Calculated properties

A neutral Bi vacancy in tetragonal scheelite BiVO4 in I41/a (24-atom cell) was studied in LDA, where its calculated widest gap near the Fermi level equals 1.528 eV and its calculated gap between filled and empty levels equals 0.024 eV.
Within HSE06@PBE, a (010) slab of In3P2As in Imm2 (slab thickness = 12.6 Å) is found to have an ionization potential of 5.40 eV.
Within rev-vdW-DF2, Sn2BiSb3Te8 in Cm (remark: doubtful: the gap is so narrow that the bands may be crossed or inverted) is found to have a calculated band gap of 0.13 eV.
Within PBE, the (10-10) surface of HfRhGa in P-62m (12.5 Å film) is found to have a density of states within about 0.2 eV of the Fermi level of 0.649 states/eV per atom.
Within PBEsol, thallium gallium telluride (TlGaTe2) in I4/mcm is found to have a bulk modulus of 29 GPa.
Ca3SiO in Pm-3m was studied in PBEsol (remark: doubtful), where its longitudinal speed of sound in a polycrystal equals 7.264 km/s, its transverse speed of sound in a polycrystal equals 4.543 km/s and its elastic Debye temperature equals 546.3 K.
Within PBE, a neutral Ti-site vacancy (VTi) in TiNbCN in P4/mmm (calculated in a cell of 32 atoms) is found to have a density of states within about 0.4 eV of the Fermi level of 0.378 states/eV per atom.
tetragonal NaTaO3 in P4/mbm was studied in PBEsol, where its lattice constant a equals 5.490 Å, its lattice constant c equals 3.960 Å, its density equals 7.009 g/cm³, its mean distance to the nearest neighbour equals 2.087 Å and its mean distance from Ta to its 6 nearest neighbours equals 1.981 Å. In the lab, it shows a = 5.508, c = 3.882 Å (tetragonal perovskite, powder, sol-gel, 50 nm crystallites, X-ray diffraction). In the lab, NaTaO3 (Pnma) shows a density of 7.127 g/cm³ (single crystal).
Within PBEsol, a P dopant on a Se site (PSe) (site 2 of 4) in Cd3Hg3S2Se4 in P3m1 (1 out of 12) (remark: doubtful: it includes the strain energy of another functional's geometry) is found to have a substitution energy of 1.30 eV.
The (110) surface of CsCl-type CsH in Pm-3m (10.9 Å film) was studied in PET-OMat-S (machine-learned potential), where its surface energy equals 0.13 J/m².
Within r²SCAN, a Se dopant on a S site (SeS) in B1 PbS (1 out of 16) is found to have a substitution energy of 0.04 eV.
potassium lithium silver iodide (KLiAgI3) in Pmm2 was studied in PBEsol, where its lattice constant a equals 4.379 Å, its lattice constant b equals 4.412 Å and its lattice constant c equals 10.71 Å.